At the HISS+SOC level, Ga₂HgPdLa (F222, orthorhombic) shows a volume per atom of 20.9 Å^3/atom.

According to HSE, InAsO4 (Cmmm) has an electron effective mass m* of 0.22 m_0.

According to MACE-MPA-0+D3(BJ) (machine-learned potential), CsI2 (C2/m) has a volume per atom of 53.7 Å^3/atom.

At the HSE level, CuPdSc (I4mm, tetragonal) shows a computed bandgap of 0.00 eV.